DFT results

We ran WC on SrGeTe2 (R-3m) and found that its theoretical minimum direct band gap is 1.544 eV.
We ran DFT-PBEsol on LaCu2Sn3 (P6/mmm) (in the LaCu2Ga3 lattice) and found that its lowest Γ-point phonon frequency excluding acoustic modes (imaginary reported as negative) is -85.20 cm-1.
We ran hybrid DFT (HSE06) on InGaAs2O8 (P-1) and found that its theoretical band gap is 2.9 eV.
We ran rigid-ion Morse (force field) on Zn5NiO6 (C2/m) (+4.5% shear strain between [100] and [010]) and found that its lowest Γ-point phonon frequency excluding acoustic modes (imaginary reported as negative) is 146.4 cm-1.
When In2Ga2AsSbP2 (Pm) (pressure: 1 GPa) is calculated with hybrid DFT (HSE06), the theoretical minimum direct band gap is 0.720 eV.
When MgCdSSe (P3m1) (+3% biaxial strain in the (0001) plane) is calculated with DFT-PBEsol, the lowest Γ-point phonon frequency excluding acoustic modes (imaginary reported as negative) is 28.65 cm-1, the average electronic part of the relative permittivity is 5.559 and the isotropically averaged refractive index n(λ → ∞) is 2.358.
When Mg2SSe (I-42d) is calculated with DD-RSH-CAM, the theoretical band gap is 4.7 eV.
We ran optPBE-vdW on Ge3Si5 (R3m) (-0.8% uniaxial deformation along [0001]) and found that its strain energy per atom is 0.734 meV per atom and its uniaxial stress σ (positive in tension) is -1.285 GPa.